Simulation summary

r2SCAN run on W8Mo [No. 139], neutral Mo-on-W antisite defect (Mo(W)) (next to 2 Mo and 6 W), 27-atom simulation cell finished: mean outward shift of the defect site's first shell of neighbours = -0.001 Å, largest shift of a host atom = 0.001 Å
HSE06 run on monoclinic Rb3As2 [C2/c], substitutional potassium on the rubidium site (10-fold site), substituted fraction x = 1/18 finished: density of states within about 0.4 eV of the Fermi level = 0.747 states/eV per atom
PBEsol+D3(BJ) run on Sr2CuSi [No. 160], substitutional Ca impurity at the Sr site (Ca(Sr)) (site 2 of 2), site fraction 1/26 (remark: doubtful: it includes the strain energy of another functional's geometry) finished: substitution energy = -0.09 eV
PBEsol run on ordered KC2N2I0.5Br0.5 [No. 12] finished: bulk modulus = 10 GPa